First-principles data

According to r²SCAN+rVV10, Fr2HF (space group I41/amd) has a principal EFG component V$_{zz}$ at the F site of -0.35 ×10²¹ V/m² and a fluorine electric field gradient (EFG) asymmetry parameter of 0.00. At the r2SCAN level, cubic Sc-Co-Ru compound ScCo$_4$Ru (space group F$\bar{4}$3m, cubic) shows a principal EFG component V$_{zz}$ at the Sc site of 0.00 ×10²¹ V/m², a principal EFG component V$_{zz}$ at the Co site of -4.65 ×10²¹ V/m², a cobalt electric field gradient (EFG) asymmetry parameter of 0.00, a magnitude of C$_Q$(Co) of 47.2 MHz, a position of the highest-frequency peak in the cobalt NQR spectrum of 10.1 MHz and a principal EFG component V$_{zz}$ at the Ru site of 0.00 ×10²¹ V/m². At the r2SCAN level, Nb4Cr2Ga3C3 (space group C2/c) shows a principal EFG component V$_{zz}$ at the Cr site of 0.59 ×10²¹ V/m², a chromium electric field gradient (EFG) asymmetry parameter of 0.52, a magnitude of C$_Q$(Cr) of 2.15 MHz and a position of the highest-frequency peak in the chromium NQR spectrum of 1.12 MHz. According to r²SCAN+U+rVV10, monoclinic cesium potassium manganese chloride CsK$_2$MnCl$_8$ (space group P2/m, monoclinic) has a principal EFG component V$_{zz}$ at the Cs site of 6.15 ×10²¹ V/m², a cesium electric field gradient (EFG) asymmetry parameter of 0.23, a magnitude of C$_Q$(Cs) of 0.510 MHz, a position of the highest-frequency peak in the cesium NQR spectrum of 0.109 MHz, a principal EFG component V$_{zz}$ at the K site of -1.31 ×10²¹ V/m² and a potassium electric field gradient (EFG) asymmetry parameter of 0.28. According to r2SCAN, rhombohedral sodium lead rhodium oxide NaPb$_2$RhO$_6$ (space group R3, rhombohedral) has a principal EFG component V$_{zz}$ at the Na site of 0.55 ×10²¹ V/m², a sodium electric field gradient (EFG) asymmetry parameter of 0.00, a magnitude of C$_Q$(Na) of 1.38 MHz, a position of the highest-frequency peak in the sodium NQR spectrum of 0.690 MHz, a principal EFG component V$_{zz}$ at the Rh site of -0.49 ×10²¹ V/m² and a rhodium electric field gradient (EFG) asymmetry parameter of 0.00. According to r²SCAN+rVV10, tetragonal Ba$_2$AgS$_2$I$_2$ (space group I4/mmm, tetragonal) has a principal EFG component V$_{zz}$ at the Ag site of 2.50 ×10²¹ V/m², a silver electric field gradient (EFG) asymmetry parameter of 0.00, a principal EFG component V$_{zz}$ at the Ba site of -2.67 ×10²¹ V/m², a barium electric field gradient (EFG) asymmetry parameter of 0.00, a magnitude of C$_Q$(Ba) of 15.2 MHz and a position of the highest-frequency peak in the barium NQR spectrum of 7.61 MHz. According to r2SCAN, monoclinic strontium metavanadate (space group C2/m, monoclinic) has a principal EFG component V$_{zz}$ at the Sr site of 1.77 ×10²¹ V/m², a strontium electric field gradient (EFG) asymmetry parameter of 0.43, a magnitude of C$_Q$(Sr) of 13.0 MHz, a position of the highest-frequency peak in the strontium NQR spectrum of 2.14 MHz, a principal EFG component V$_{zz}$ at the V site of 4.26 ×10²¹ V/m² and a vanadium electric field gradient (EFG) asymmetry parameter of 0.20. At the r2SCAN level, tetragonal ordered Hf$_{0.5}$ZrTi$_{0.5}$Cu (space group P4mm, tetragonal) shows a principal EFG component V$_{zz}$ at the Hf site of 1.81 ×10²¹ V/m², a hafnium electric field gradient (EFG) asymmetry parameter of 0.00, a magnitude of C$_Q$(Hf) of 147 MHz, a position of the highest-frequency peak in the hafnium NQR spectrum of 31.5 MHz, a principal EFG component V$_{zz}$ at the Ti site of 1.26 ×10²¹ V/m² and a titanium electric field gradient (EFG) asymmetry parameter of 0.00.